{"formula": "bare Si(111), with adatoms and rest atoms (2×2)", "case": "surface Si atom (bonded to 3 Si; 1.1 Å below the adsorbate-free surface's top heavy atom) beside intact adsorbed acetic acid, coverage 0.65 per nm²", "xc": "r2SCAN ΔSCF on r2SCAN+rVV10 geometries", "remark": "the real surface's full reconstruction is left out; at best metastable, as a reacted form is lower; a bond of the surface opens", "Si 2p3/2 binding energy (referenced to the vacuum level of the adsorbate-free surface, calibrated to one measured line) [eV]": 103.24, "silicon 2p3/2 core-electron binding energy shift (ΔCEBE) from the same level in the substrate [eV]": -0.83, "Si 2p3/2 CLS in the initial-state approximation, relative to the substrate peak [eV]": -0.39, "final-state component of the Si 2p3/2 CLS (referenced to the substrate line) [eV]": -0.44}